Computed values

crystal & case & functional & remark & result \\
\hline
aqueous oxidation of the Ge-Ge bond of Ge(OGeH3)3-GeH3 (a cluster model of germanium under its native oxide) by peracetic acid & 3 additional explicit water molecules, 1 M etchant, stepwise oxidation & r²SCAN-D4/SMD//B3LYP-D4 & this method missed its lab check; a structure keeps a stray imaginary mode; the vibrations don't confirm a saddle & first transition-state Gibbs energy referenced to infinitely separated reactants (germanium–oxygen bond formation and 2 hydrogen transfers, 25 °C) 68.7 kJ/mol \\
aqueous cleavage of the Si-C bond of SiF3-CH2SiH3 (a cluster model of SiC or SiCO) by OH⁻ with N(CH3)4⁺ & with 3 extra water molecules treated explicitly, 1 mol L⁻¹ preassembled etchant, via an associative pathway & LC-ωPBE-D3(BJ)/SMD//B3LYP-D4 & this method missed its lab check; no saddle was found, so a constrained structure stands in for it & first transition-state free energy with respect to infinitely separated reactants (silicon–oxygen bond formation and hydrogen transfer, 25 °C) 33.8 kJ/mol \\
neutral aqueous hydrolysis of GeH(SiH$_3$)$_2$–OH (a cluster mimicking SiGe) at the Ge–O bond & associative pathway in pure water, 3 extra explicit H2O & ωB97M-V/SMD//B3LYP-D4 & this method missed its lab check; in ωB97M-V/SMD it lies below a neighboring minimum, so is no barrier from that side & first transition-state Gibbs energy referenced to infinitely separated reactants (germanium–oxygen bond formation and 2 hydrogen transfers, 25 °C) 100.2 kJ/mol; free energy at 25 °C of the transition state TS2 for Ge–O cleavage with 2-fold H transfer relative to the reactants at infinite separation 100.1 kJ/mol \\
the aqueous cleavage of the Si-O bond of Si(CH2CH2CF3)(OH)2-OSiH3 (a cluster model of a low-k film or a silane's monolayer) by water & 3 further explicit waters, in pure water, associative path & r²SCAN-D4/SMD//B3LYP-D4 & this method missed its lab check; in ωB97M-V/SMD it lies below a neighboring minimum, so is no barrier from that side & first transition-state Gibbs energy referenced to infinitely separated reactants (silicon–oxygen bond formation and 2 hydrogen transfers, 25 °C) 83.4 kJ/mol; free-energy change from the separated reactants to the second transition state (Si–O bond scission accompanied by hydrogen transfer) at 25 °C 84.4 kJ/mol \\
the aqueous oxidation of the Ge-Ge bond of Ge(OGeH3)2(GeH3)-GeH3 (a cluster model of germanium under its native oxide) by H2O2 & 3 further explicit waters, etchant at 1 mol/L, multistep oxidation & PBE0-D3(BJ)/SMD//B3LYP-D4 & this method missed its lab check; in ωB97M-V/SMD it lies below a neighboring minimum, so is no barrier from that side & first transition-state Gibbs energy referenced to infinitely separated reactants (germanium–oxygen bond formation and 2 hydrogen transfers, 25 °C) 78.8 kJ/mol \\
aqueous-phase oxidation by H$_2$O$_2$ of the Si-H bond in silicon modeled as a Si(SiH$_3$)$_2$(OH)-H cluster & 3 additional explicit water molecules, 1 M etchant, stepwise oxidation & r²SCAN-D4/SMD//B3LYP-D4 & this method missed its lab check; in ωB97M-V/SMD it lies below a neighboring minimum, so is no barrier from that side & first transition-state free energy with respect to infinitely separated reactants (silicon–oxygen bond formation and hydrogen transfer, 25 °C) 55.0 kJ/mol \\
attack of water on silicon (modeled by the Si(SiH$_3$)(OH)$_2$-H cluster), aided by H$_3$PO$_4$(aq), with rupture of the Si–H bond & associative pathway, 3 additional explicit waters, etchant concentration 1 mol/L & PBE0-D3(BJ)/SMD//B3LYP-D4 & this method missed its lab check; in ωB97M-V/SMD it lies below a neighboring minimum, so is no barrier from that side & first transition-state free energy with respect to infinitely separated reactants (silicon–oxygen bond formation and hydrogen transfer, 25 °C) 77.1 kJ/mol \\
aqueous cleavage of the Ge-Ge bond of Ge(OH)-Ge at a corner of a ten-atom cage cut from germanium and capped with H, as on a (111) face (a cluster model of germanium) by F⁻ & direct reaction in 1 M etchant without forming an adduct, 3 extra explicit solvent waters & PBE0-D3(BJ)/SMD//B3LYP-D4 & this method missed its lab check; no saddle was found, so a constrained structure stands in for it & relative Gibbs free energy of TS1 (Ge-F bond making, Ge-Ge bond breaking, 25 °C, separated reactants = 0) 120.0 kJ/mol \\
HF$_2$⁻ attack on a Ge(OH)F$_2$-OGe(OH)$_3$ cluster representing GeO$_2$ with Ge–O bond rupture in aqueous medium & associative pathway, 3 additional explicit waters, etchant concentration 1 mol/L & r²SCAN-D4/SMD//B3LYP-D4 & this method missed its lab check; no saddle was found, so a constrained structure stands in for it & Gibbs energy of activation Δ‡G for TS1 measured from the isolated reactants (formation of the Ge-O bond, 25 °C) -2.1 kJ/mol \\
the aqueous cleavage of the Si-N bond of SiF3-N(SiH3)2 (a cluster model of silicon nitride) by water & 1 further explicit water, in pure water, associative path & ωB97M-V/SMD//B3LYP-D4 & this method missed its lab check; the vibrations don't confirm a saddle & Gibbs energy of activation Δ‡G for TS1 measured from the isolated reactants (formation of the Si-O bond, 25 °C) 26.1 kJ/mol \\
aqueous cleavage of the Si-O bond of Si(OSiH3)2(O⁻)-OSiH3 (a cluster model of SiO2 in an alkali) by water (helped by H3PO4) & associative pathway, 3 additional explicit waters, etchant concentration 1 mol/L & PBE0-D3(BJ)/SMD//B3LYP-D4 & this method missed its lab check; in ωB97M-V/SMD it lies below a neighboring minimum, so is no barrier from that side & Gibbs energy of activation Δ‡G for TS1 measured from the isolated reactants (formation of the Si-O bond, 25 °C) 0.4 kJ/mol; relative Gibbs energy of the third transition state (hydrogen transfer, 25 °C, separated reactants = 0) -3.9 kJ/mol \\
Ge-O bond-breaking step in the wet etch of GeF$_3$-OSi(OH)$_3$ (cluster model of Ge silicate) by aqueous H$_2$O$_2$ (O-O bond retained) & associative pathway, 3 additional explicit waters, etchant concentration 1 mol/L & ωB97M-V/SMD//B3LYP-D4 & this method missed its lab check; no saddle was found, so a constrained structure stands in for it & Gibbs energy of activation Δ‡G for TS1 measured from the isolated reactants (formation of the Ge-O bond, 25 °C) 18.8 kJ/mol \\
neutral aqueous hydrolysis of SiF$_3$–NHBH$_2$ (a cluster mimicking SiBN) at the Si–N bond & associative pathway in pure water, 3 extra explicit H2O & ωB97M-V/SMD//B3LYP-D4 & this method missed its lab check; no saddle was found, so a constrained structure stands in for it; in ωB97M-V/SMD it lies below a neighboring minimum, so is no barrier from that side & Gibbs energy of activation Δ‡G for TS1 measured from the isolated reactants (formation of the Si-O bond, 25 °C) 21.5 kJ/mol \\
cleavage of Si-Ge in Si(OSiH$_3$)$_2$(GeH$_3$)-GeH$_3$ by aqueous F⁻ (model cluster for SiGe with its native oxide on top) & associative pathway, 3 additional explicit waters, etchant concentration 1 mol/L & PBE0-D3(BJ)/SMD//B3LYP-D4 & this method missed its lab check & Gibbs energy of activation Δ‡G for TS1 measured from the isolated reactants (formation of the Si-F bond, 25 °C) 42.8 kJ/mol \\
the aqueous cleavage of the Si-O bond of Si(OSiH3)F2-OSiH3 (a cluster model of SiO2) by acid hydrolysis with H3O⁺ & no further explicit waters, etchant at 1 mol/L, associative path & LC-ωPBE-D3(BJ)/SMD//B3LYP-D4 & this method missed its lab check; with so few waters the separated reactants lie too high, so the etchant seems too reactive & first transition-state free energy with respect to infinitely separated reactants (silicon–oxygen bond formation and hydrogen transfer, 25 °C) 105.5 kJ/mol; Gibbs free energy of the intermediate (adduct) relative to the separated reactants at 25 °C 68.5 kJ/mol; free-energy change from the separated reactants to the second transition state (Si–O bond scission accompanied by hydrogen transfer) at 25 °C 100.1 kJ/mol; Gibbs free energy of the product complex relative to the separated reactants at 25 °C 47.9 kJ/mol \\
the aqueous oxidation of the Si-Si bond of SiH(OH)2-SiH3 (a cluster model of silicon) by peracetic acid with HF & 3 further explicit waters, etchant at 1 mol/L, its parts already together, multistep oxidation & LC-ωPBE-D3(BJ)/SMD//B3LYP-D4 & this method missed its lab check; in ωB97M-V/SMD it lies below a neighboring minimum, so is no barrier from that side & first transition-state free energy with respect to infinitely separated reactants (silicon–oxygen bond formation and hydrogen transfer, 25 °C) 62.8 kJ/mol; Gibbs free energy change from the isolated reactants to the second transition state (hydrogen transfer) at 25 °C 59.0 kJ/mol \\
Si-C bond oxidation by H$_2$O$_2$(aq) (low-k organosilicate, cluster model Si(OSiH$_3$)(OH)$_2$-CH$_3$) & 3 additional explicit water molecules, 1 M etchant, stepwise oxidation & ωB97M-V/SMD//B3LYP-D4 & this method missed its lab check; in ωB97M-V/SMD it lies below a neighboring minimum, so is no barrier from that side & first transition-state Gibbs energy referenced to infinitely separated reactants (silicon–oxygen bond formation and 2 hydrogen transfers, 25 °C) 97.2 kJ/mol \\
the aqueous oxidation of the In-Sb bond of In(OH)2(H2O)-SbH2 (a cluster model of InSb) by Br2 & 3 further explicit waters, etchant at 1 mol/L, multistep oxidation & r²SCAN-D4/SMD//B3LYP-D4 & this method missed its lab check; no saddle was found, so a constrained structure stands in for it; includes the metal's uptake of water; the metal may hold too few waters & Gibbs energy of the first transition state relative to the separated reactants, Sb-Br forms and Br-Br breaks, 25 °C 13.8 kJ/mol \\
F⁻ attack on an Y(OH)$_2$(H$_2$O)-OY(OH)$_2$(H$_2$O) cluster representing Y$_2$O$_3$ with Y–O bond rupture in aqueous medium & extra explicit waters: 3, etchant: 1 M, path: new group binds to the metal first & LC-ωPBE-D3(BJ)/SMD//B3LYP-D4 & this method missed its lab check; includes the metal's uptake of water; the metal may hold too few waters; forms with a further bridge, which can be much lower, were left out & Gibbs energy of activation Δ‡G for TS1 measured from the isolated reactants (formation of the Y-F bond, 25 °C) -18.1 kJ/mol; Gibbs free energy of the product complex relative to the separated reactants at 25 °C -38.0 kJ/mol \\
HF$_2$⁻ attack on a GeH$_2$F-SiH$_3$ cluster representing SiGe with Ge–Si bond rupture in aqueous medium & associative pathway, 3 additional explicit waters, etchant concentration 1 mol/L & LC-ωPBE-D3(BJ)/SMD//B3LYP-D4 & this method missed its lab check; no saddle was found, so a constrained structure stands in for it & first transition-state free energy with respect to infinitely separated reactants (germanium–fluorine bond formation and hydrogen transfer, 25 °C) 31.8 kJ/mol; ΔG$_{TS2}$ relative to the free reactants (Ge-Si breaking, T = 25 °C) 168.3 kJ/mol \\
solution-phase Si-Si bond oxidation of Si(SiH$_3$)(OH)$_2$-SiH$_3$ (Si cluster model, oxidizer: H$_2$O$_2$, solvent: water) & 6 additional explicit water molecules, 1 M etchant, stepwise oxidation & ωB97M-V/SMD//B3LYP-D4 & this method missed its lab check; in ωB97M-V/SMD it lies below a neighboring minimum, so is no barrier from that side & first transition-state free energy with respect to infinitely separated reactants (silicon–oxygen bond formation and hydrogen transfer, 25 °C) 65.0 kJ/mol \\
the aqueous cleavage of the Si-Si bond of SiF3-SiH2CH3 (a cluster model of carbon-doped silicon) by F⁻ & 3 further explicit waters, etchant at 1 mol/L, associative path & DLPNO-CCSD(T)/CBS//B3LYP-D4 plus ωB97M-V/SMD solvation & this method missed its lab check; no saddle was found, so a constrained structure stands in for it & Gibbs energy of activation Δ‡G for TS1 measured from the isolated reactants (formation of the Si-F bond, 25 °C) 33.0 kJ/mol \\
HF$_2$⁻ attack on an Al(OH)$_2$(H$_2$O)-NHAl(OH)$_2$(H$_2$O) cluster representing AlN with Al–N bond rupture in aqueous medium & extra explicit waters: 3, etchant: 1 M, path: new group binds to the metal first & ωB97M-V/SMD//B3LYP-D4 & this method missed its lab check; includes the metal's uptake of water; the metal may hold too few waters; forms with a further bridge, which can be much lower, were left out & Gibbs energy of activation Δ‡G for TS1 measured from the isolated reactants (formation of the Al-F bond, 25 °C) 14.3 kJ/mol; relative Gibbs energy of intermediate 1 (bond intact, new group other than H2O on the metal center, 25 °C, separated reactants = 0) -41.2 kJ/mol; ΔG of TS2 vs. separated reactants (Al–F formation, 25 °C) -21.9 kJ/mol \\
the aqueous cleavage of the Ge-Ge bond of Ge(OGeH3)2(GeH3)-GeH3 (a cluster model of germanium under its native oxide) by HF2⁻ & 3 further explicit waters, etchant at 1 mol/L, direct path with no adduct & ωB97M-V/C-PCM//B3LYP-D4 & this method missed its lab check; no saddle was found, so a constrained structure stands in for it & relative Gibbs free energy of TS1 (Ge-F bond making, Ge-Ge bond breaking, 25 °C, separated reactants = 0) 114.9 kJ/mol \\